First-principles data

Task: estimate the r2SCAN meta-GGA result for Mg₃Cd₃Se₂Te₄ (Cm).
Answer: hole mass (harmonic mean over directions) 0.352 m_e

Task: estimate the r2SCAN meta-GGA result for Ru₂P₂SeS (P1̄) (4 + 4 superlattice).
Answer: hole mass (harmonic mean over directions) 0.619 m_e

Task: estimate the DFT (PBEsol) result for YBiIn2O6 (P-3m1) (1 + 1 superlattice).
Answer: hole mass (harmonic mean over directions) 1.691 m_e

Task: estimate the TASK result for CuAgP₂N₄ (P222₁) (2 + 2 superlattice) (remark: doubtful).
Answer: hole mass (harmonic mean over directions) 3.807 m_e

Q: What does DFT (PBEsol) give for LaCmBr₃Cl₃ (P6̄) (1 + 1 superlattice)?
A: The hole mass (harmonic mean over directions) is 1.661 m_e and the largest spin moment on one atom is 6.729 μB.

Task: estimate the PBEsol+SOC result for CsGdSeS (P2/m) (1 + 1 superlattice).
Answer: hole mass (harmonic mean over directions) 0.415 m_e, largest spin moment on one atom 6.734 μB and largest orbital moment on one atom, in size 0.035 μB

Task: estimate the DFT-LDA result for CdZn₅Se₃S₃ (R3) (2 + 2 superlattice).
Answer: hole mass (harmonic mean over directions) 0.318 m_e

Task: estimate the DFT (PBEsol) result for ScAlO3 (Pm-3m).
Answer: hole mass (harmonic mean over directions) 0.629 m_e, shear modulus (Hill average) 139.1 GPa, Young's modulus (Hill average) 343.6 GPa, elastic constant C11 421.8 GPa, elastic constant C12 113.9 GPa and elastic constant C44 129.9 GPa
In experiments on ScAlO3 (perovskite, Pnma), the shear modulus is 140 GPa (isotropic aggregate value).

Q: What does DFT (PBEsol) give for GaNbO4 (P2/c) (remark: doubtful)?
A: The hole mass (harmonic mean over directions) is 2.086 m_e.

Q: What does GLLB-SC give for SiGeS₄ (P2₁) (remark: doubtful)?
A: The hole mass (harmonic mean over directions) is 1.862 m_e.

Task: estimate the r2SCAN meta-GGA result for Bi₂VSbO₈ (P2/c) (2 + 2 superlattice).
Answer: hole mass (harmonic mean over directions) 1.704 m_e

Task: estimate the mTASK result for ScInNb₂O₈ (scandium indium niobium oxide) (P2) (1 + 1 superlattice) (remark: doubtful).
Answer: hole mass (harmonic mean over directions) 2.613 m_e

Task: estimate the r²SCAN+SOC result for MgCdAt₄ (I4̄) (1 + 1 superlattice).
Answer: hole mass (harmonic mean over directions) 0.402 m_e

Task: estimate the DFT-LDA result for LaYAl₂O₆ (lanthanum yttrium aluminum oxide) (P4/mmm) (2 + 2 superlattice).
Answer: hole mass (harmonic mean over directions) 1.500 m_e

Task: estimate the r2SCAN meta-GGA result for Mg₂Cd₄S₄TeSe (Cm).
Answer: hole mass (harmonic mean over directions) 0.369 m_e

Q: What does AK13 give for Rb2AgAuC4 (Pmmm) (1 + 1 superlattice) (remark: doubtful)?
A: The hole mass (harmonic mean over directions) is 0.873 m_e.

Task: estimate the HSE06 hybrid DFT result for Cu₂C₂N₂SeS (Pm) (3 + 3 superlattice).
Answer: hole mass (harmonic mean over directions) 0.634 m_e

Task: estimate the r²SCAN-L result for Ga₂AsP (Pca2₁) (2 + 2 superlattice).
Answer: hole mass (harmonic mean over directions) 0.222 m_e

Q: What does r²SCAN+rVV10 give for SnGeS₂ (P2₁/c) (2 + 2 superlattice) (remark: doubtful)?
A: The hole mass (harmonic mean over directions) is 0.296 m_e.

Q: What does DFT (PBEsol) give for Na₂SrCaSb₂ (sodium strontium calcium antimonide) (P4̄m2) (1 + 1 superlattice) (remark: doubtful)?
A: The hole mass (harmonic mean over directions) is 3.543 m_e.

Q: What does r2SCAN meta-GGA give for MgAlGaSe₄ (magnesium aluminum gallium selenide) (P222) (1 + 1 superlattice) (remark: doubtful)?
A: The hole mass (harmonic mean over directions) is 1.264 m_e.

Q: What does PBEsol+SOC give for RbNdS₂ (rubidium neodymium sulfide) (R3̄m) (remark: doubtful)?
A: The hole mass (harmonic mean over directions) is 4.540 m_e.

Task: estimate the PBEsol+D3(BJ) result for zinc-blende ZnS (F4̄3m).
Answer: hole mass (harmonic mean over directions) 0.358 m_e
In the lab, it shows a hole mass of 0.59 m_e (zincblende, 300 K).

Q: What does HSE06 hybrid DFT give for KNaCu₂TeSe (P3m1) (1 + 1 superlattice)?
A: The hole mass (harmonic mean over directions) is 0.256 m_e.

Q: What does r2SCAN meta-GGA give for SnPbBi₂O₄Cl₂ (Amm2) (remark: doubtful)?
A: The hole mass (harmonic mean over directions) is 1.786 m_e.

Task: estimate the TPSS result for Li2Lu2Pd2SiGe (P3m1) (3 + 3 superlattice).
Answer: hole mass (harmonic mean over directions) 0.225 m_e

Task: estimate the DFT (PBEsol) result for RbCsKCu3P2 (R3m) (1 + 1 superlattice).
Answer: hole mass (harmonic mean over directions) 1.208 m_e, shear modulus (Hill average) 9.53 GPa, Young's modulus (Hill average) 25.48 GPa, highest zone-centre vibration of the computed cell 370.6 cm⁻¹, Poisson's ratio (Hill average) 0.336 and longitudinal speed of sound in a polycrystal 3.023 km/s

Q: What does DFT (PBEsol) give for TiGaRuIr (R-3m) (2 + 2 superlattice)?
A: The hole mass (harmonic mean over directions) is 0.325 m_e, the shear modulus (Hill average) is 120.7 GPa, the Young's modulus (Hill average) is 310.6 GPa, the Poisson's ratio (Hill average) is 0.287, the longitudinal speed of sound in a polycrystal is 5.739 km/s and the transverse speed of sound in a polycrystal is 3.135 km/s.

Task: estimate the MS-B86bl result for Mg₂Sn₂SbPAs₂ (P1) (1 + 1 superlattice).
Answer: hole mass (harmonic mean over directions) 0.179 m_e

Task: estimate the DFT (PBEsol) result for Cd₂ZnHgS₄ (cadmium zinc mercury sulfide) (Pc) (2 + 2 superlattice).
Answer: hole mass (harmonic mean over directions) 0.218 m_e

Q: What does r2SCAN meta-GGA give for Sr₂MgZnP₂F₂ (P4̄m2) (1 + 1 superlattice) (remark: doubtful)?
A: The hole mass (harmonic mean over directions) is 0.537 m_e.

Q: What does DFT (PBEsol) give for Ca₂Pb₄Te₃Se₃ (Pmmm) (1 + 1 superlattice)?
A: The hole mass (harmonic mean over directions) is 0.176 m_e.